Simulation summary

| Crystal | Space group | Method | n-type pinning energy below the CBM [eV] | Fermi-level limit for hole doping, measured upward from the top of the valence band [eV] |
|---|---|---|---|---|
| Sr3In2P4 | Pnnm | the study of doping limits (r²SCAN, against HSE06's band edges) | -0.49 | -0.19 |